crystal & symmetry & system & functional & remark & harmonic mean of the directional hole effective masses [m_e] \\
\hline
Rb$_2$SnF$_6$ & #164 & - & SCAN & doubtful & 7.931 \\
YSc$_3$InN$_5$ & #160 & - & r2SCAN & - & 0.418 \\
ordered Mg$_{0.4}$Zn$_{0.6}$O & #160 & - & PBEsol & - & 0.796 \\
ilmenite NiTiO3 & R-3 & +1.2% uniaxial strain along [1-100] & PBE & doubtful & 1.707 \\
ordered Ge$_{0.25}$Si$_{0.75}$O$_2$ & #10 & (001) biaxial strain, ε = +1% & GLLB-SC & - & 1.758 \\
In6AlAs7 & I-4m2 & - & r²SCAN+rVV10 & - & 0.073 \\
ZrTi$_2$VO$_8$ & #8 & - & r2SCAN & doubtful & 5.109 \\
Zr2N2O & P1 & - & PBEsol & doubtful & 0.913 \\